Simulation summary

YRu2Si2 [I4/mmm], (001) surface | r²SCAN | work function φ 2.4 eV
Hf2Zr3N4 [C2/m], (30-1) surface | r²SCAN | work function φ 2.8 eV
LiRh$_{3}$Zn$_{4}$(100) slab [I4/mmm, #139] | r²SCAN | work function φ 4.5 eV
Y3Pd12Bi [P4/mmm], (001) surface | r²SCAN | work function φ 4.2 eV
Ta$_{5}$Ru(201) slab [C2/m, #12] | r²SCAN | work function φ 4.1 eV
TaIrSi(112) slab [Pnma, #62] | r²SCAN+rVV10 | work function φ 4.8 eV
TiPd$_{5}$Si(001) slab [P4/mmm, #123] | r²SCAN | work function φ 5.2 eV
Nb$_{2}$PdAl$_{3}$(11-20) slab [P6$_{3}$/mmc, #194] | r²SCAN | work function φ 4.4 eV
MoPt2 [Immm], (110) surface | RPBE | work function φ 5.0 eV
Ti3O5 [C2/m], (102) surface | r²SCAN | work function φ 3.3 eV
Sc$_{2}$HfN$_{3}$(105) slab [Immm, #71] | r²SCAN | work function φ 1.8 eV
orthorhombic palladium monogermanide(011) slab | RPBE | work function φ 4.4 eV
Sc$_{3}$GeN$_{2}$(10-12) slab [P6$_{3}$/mmc, #194] | r²SCAN+rVV10 | work function φ 3.2 eV
Hf$_{3}$S(023) slab [Cmcm, #63] | r²SCAN | work function φ 4.1 eV
Cu$_{2}$HfIn(211) slab [Fm-3m, #225] | r²SCAN | work function φ 4.0 eV
Sc5Pb3 [P63/mcm], (10-12) surface | GGA-PBEsol | work function φ 3.9 eV